| Formula | Symmetry | Theory | ΔEf [eV per atom] |
|---|---|---|---|
| Rb6OBr2 | Fm-3m | r²SCAN+rVV10 | -1.13 |